DFT results

Mg₂SeI₂ (P3̄m1, no. 164) was studied in PBEsol+D3(BJ), where its hole conductivity effective mass (directional harmonic mean) equals 0.522 mₑ.